CsZnAlSb2 (I-4m2) by r2SCAN => net magnetic moment μ 0.0 μB/atom
cubic LiCo2Sn (#225) by r2SCAN => mass density 7.38 g/cm³, energy above the lowest-energy combination of other phases 249 meV per atom, E_coh 3.49 eV/atom, D(E_F) 0.39 per eV per atom